Calculated properties

At the PBEsol on HSE06 geometries level, Cd on Ga's site next to Sc on Ga's site in wurtzite GaN [P63mc] (charge 0, spin 1/2, about Cs symmetry, nucleus: Cd with 4 N at 2.14 to 2.28 Å, part of the defect, 2.28 Å from the atom with the most spin) (remark: the isotropic part lacks core polarization) shows an isotropic ¹¹¹Cd hyperfine coupling a of 132 MHz and an axial ¹¹¹Cd hyperfine coupling b (A∥ = a + 2b) of -29.4 MHz.